DFT results

Crystal, System, Functional, Remark, Result
the reaction 3 Ir(acac)3(g) + 5 SiH3N(CH3)2(g) → Ir3Si5(s) + 9 CH3CHCH2(g) + 9 CH2CO(g) + 1/4 C2H4(g) + 9/2 CO2(g) + 5 HCN(g) + 15 H2(g), acac: acetylacetonate, ωB97M-V with measured sublimation enthalpies and rev-vdW-DF2's formation energy of the solid, this method missed its lab check, enthalpy of reaction at 298 K 16.89 eV
layered hexagonal (held flat) ZnO with Mg on 50% of the cation sites, "clamped to the wurtzite phase's (0001) plane at -3% biaxial strain, one quasi-random Zn24Mg24O48 cell", HSE06 on r2SCAN+rVV10 geometries, this method missed its lab check, calculated bandgap energy (counting any defect levels) 3.5 eV
"α-Al₂O₃ (0001) (hydroxylated, bridging OH: 15.3 nm⁻²)", "Sn atom (in F3Sn; bonded to 3 F, and to 2 O of the surface) of reacted SnF4 (split into F3HOSn (with OH from the slab, on O) and F (on Al)), at a coverage of 0.73/nm²", r2SCAN+rVV10, other products may be lower, length of the shortest tin–fluorine bond 1.92 Å; largest bond length d(Sn–F) 1.98 Å; closest Sn–O contact distance to the surface 1.94 Å; d_max(Sn–O_surf) 2.07 Å; Δz above the uppermost heavy atom of the adsorbate-free surface 2.2 Å
rock-salt MgO with 4 Be for Mg in 16 formula units, "one quasi-random cell, (111) film at -1% biaxial strain, space group P1, pseudocubic axes a ≤ b ≤ c", r2SCAN+rVV10, not checked against measurements; for one orientation of the dopants; includes local shifts around the defects, mean Mg polar displacement along the a axis 0.043 Å; mean Mg polar displacement along the b axis 0.047 Å; average polar displacement of Mg along c 0.071 Å; P_ionic from formal oxidation states 50.4 μC cm⁻²
amorphous SiO₂ with 4.1 OH/nm², "full inhibitor layer of FC6H4NH2 (bound by FC6H4NH2 + OH* → C6H5NF* + H2O), 1.45 nm² slab cell, inhibitor loading 3.4 molecules/nm²", r2SCAN+rVV10, one patch of a glass that a learned potential made; the full layer is unfavourable at 200 °C and 100 Pa; the slab has a lower form; this layer may not form, "largest pinhole diameter after desorption of the least strongly bound molecule 3.4 Å; A_vdW/A_surface, with A_vdW the area covered by the molecules' van der Waals spheres 0.82; D_max of the openings in the layer 3.5 Å; mean height of the topmost atoms of the molecules above the surface 4.1 Å"
O₂_i molecule in a-In-Ga-Zn-O at an In:Ga:Zn atomic ratio of 2:1:3, "site: beside a void, form at q = 0: triplet O₂, metal bonds: none on the first O, Zn at 2.19 Å on the second O", HSE06 (relaxed in HSE06), "a learned potential made the glass; not checked against measurements, and a related check on crystals missed; one site in one model", E_c − ε(0/2-) 0.72 eV; E_c − ε(0/1-) 0.91 eV; E_c − ε(1-/2-) 0.52 eV
amorphous InGaZnO4 (cooled at 3 K/ps), "O atom (bonded to 4 In; 3.80 Å from the defect) at an O vacancy holding one H (charge +1; as H on metal; the missing O was bonded to 1 In, 1 Ga and 2 Zn; nearest metals Ga at 1.9 Å, Zn at 2.1 Å, Zn at 2.5 Å, In at 2.6 Å and Ga at 3.5 Å)", HSE06 on r2SCAN geometries, such values missed their lab check; a learned potential made the glass, ¹⁷O quadrupole coupling constant (C_Q) 1.80 MHz
In-Ga-O in the amorphous phase (In:Ga at. ratio 1:5), "O atom (bonded to 1 In and 2 Ga at 1.87 to 2.13 Å), melt-quench model no. 2, without defects", r2SCAN meta-GGA, such values missed their lab check; a learned potential made the glass, ¹⁷O quadrupole coupling constant (C_Q) 6.53 MHz; asymmetry parameter η of the electric field gradient tensor 0.12
amorphous InGaZnO_x (In/Ga/Zn molar ratio 3/1/2), "O atom (bonded to 1 In, 1 Ga and 2 Zn; 2.90 Å from the defect) at an O vacancy holding one H (charge +1; as H on metal; the missing O was bonded to 2 In and 1 Ga; nearest metals Ga at 1.8 Å, In at 2.2 Å, In at 2.4 Å, Ga at 3.4 Å and Zn at 3.5 Å)", LAK on r2SCAN geometries, such values missed their lab check; a learned potential made the glass, ¹⁷O quadrupole coupling constant (C_Q) -2.72 MHz
the reaction CCHC(C)CHCCHC* → CHCCHC(C)CHC* + C* on Ru(10-11), -, harmonic transition-state theory on rev-vdW-DF2, this method missed its lab check on barriers, "200 °C forward rate constant, log10(k/s⁻¹) 1.0; 300 °C forward rate constant, log10(k/s⁻¹) 3.2; 400 °C forward rate constant, log10(k/s⁻¹) 4.7; log10 of the backward rate constant in site⁻¹ s⁻¹ at 300 °C and unit coverages 0.2"
Si(100) (2×1) reconstructed surface with every dimer atom capped by one H, "reaction Si-H* + HfCl4 → Si-HfCl3* + HCl, 1.18 nm² periodic slab model", optB88-vdW//r2SCAN+rVV10, r2SCAN+rVV10 missed its lab check on barriers, "activation energy from the adsorbed state 1.72 eV; transition-state level, with the zero of energy at the separated reactants 1.15 eV"
polar orthorhombic (Pca21) ZrO2 with Nb on 12.5% of the cation sites and compensating vacancies on 3.12% of the cation sites, "stress-free, one quasi-random Zr27Nb4O64 cell, uniform polarization reversal through the tetragonal structure", r2SCAN+rVV10, this method missed its lab check; the tetragonal structure is distorted; real films switch at far lower fields, "ideal coercive field from the steepest point of the switching energy profile, forward 8.7 MV/cm; intrinsic switching field from the maximum slope of the energy path, backward 10.1 MV/cm"
amorphous InGaZnO_x (In/Ga/Zn molar ratio 1/1/2), "In atom (neighbours O at 2.08, 2.12, 2.12, 2.15 and 2.53 Å; nearest metal Ga at 3.07 Å; 4.18 Å from the defect) at an O vacancy (charge +1; the missing O was bonded to 1 In, 1 Ga and 2 Zn; nearest metals Zn at 1.9 Å, Zn at 1.9 Å, In at 2.2 Å, Ga at 2.9 Å and Ga at 3.6 Å)", r2SCAN meta-GGA, not checked against measurements; a learned potential made the glass; it may ionize in a larger cell; this method's Ga and In couplings were 30 to 70% too small in two measured radicals; the isotropic part lacks core polarization; this form is never the stable one in HSE06, A_iso(¹¹⁵In) 104 MHz; principal hyperfine parameter A_ii of ¹¹⁵In (smallest in magnitude) 103 MHz; second-strongest principal hyperfine coupling to the indium-115 nucleus 103 MHz; ¹¹⁵In A-tensor principal value (largest by absolute value) 106 MHz
cleavage of the Si–N bond of the silicon nitride cluster model Si(OH)₃-NH₂ by HF in aqueous solution, "plus 3 explicit H2O, etchant conc. 1 M, proceeding associatively", PBE0-D3(BJ)/SMD//B3LYP-D4, this method missed its lab check; ωB97M-V's Si-N barriers are far below those from measured etch rates, largest free energy barrier at 25 °C measured from the reactants or any preceding minimum 21.2 kJ/mol; common logarithm of the transition-state theory (TST) rate per bond per second in 1 molar etchant at 25 °C 9.1
an N vacancy in a stack of monoclinic HfO2(001) between TiN(111) electrodes, "3.5 Å inside the electrode from interface 1, at a site bonded to 6 Ti, 6.3×10¹³ per cm²", HSE06 hybrid DFT, one site in one model; far spins add noise; not checked against measurements, "formation energy with E_F at the electrode Fermi level, relative to N₂ molecules 2.78 eV"
gas-phase dissociation CH2NHMe → CH2=NH + CH3, parent molecule: methylaminomethyl radical, ωB97M-V//ωB97X-D3(BJ), not checked against measurements, 0 K bond dissociation energy 0.89 eV